Computed values

- CuFeTi2 (P4/mmm, #123): HSE06 hybrid DFT Debye temperature derived from elastic moduli 482.4 K
- Sr6IrO (P-31m): DFT-LDA (remark: doubtful: it includes the strain energy of another functional's geometry) E_f -0.70 eV per atom
- Fr2AsOF5 (I4mm), -2.4% uniaxial strain along [110], other dimensions held: HSE06 hybrid DFT average distance from each atom to its closest neighbor 2.092 Å, minimum first-shell distance around O 1.655 Å, longest O bond length in the first coordination shell 1.655 Å
- Al5Co4Ir (P4/mmm, #123): DFT (PBEsol) (remark: without LO-TO splitting) highest phonon wavenumber at q = 0 (without LO–TO splitting) 430 1/cm
- MnRuRhGa (R3m), at 3 GPa: DFT (PBEsol) magnetization M 0.00 μB/atom
- BaCa5O6 (C2/m), on the lattice of BaSr5O6: DFT (PBEsol) (remark: doubtful) me* 0.35 mₑ
- Hf3SSeTe4 (P3m1, #156), under 2 GPa pressure: rev-vdW-DF2 computed energy band gap 0.00 eV
- WZr4C4 (I4/m, #87): DFT (PBEsol) E_f -0.73 eV per atom